First-principles data

When Mg on Ge's site in Mg2GeSe4 (Pnma) is calculated with r2SCAN with HSE06 band edges (remark: further charges may be stable), the trap level Et − Ev (+2/−1) is 0.68 eV, the trap depth Ec − Et (+2/−1) is 1.75 eV, the trap level Et − Ev (−1/−2) is 0.98 eV and the trap depth Ec − Et (−1/−2) is 1.45 eV.
We ran HSE on GdScS3(100) surface (Pnma, orthorhombic) (2 S termination above Gd, from the bulk band edges) and found that its electron affinity (EA) is 3.6 eV.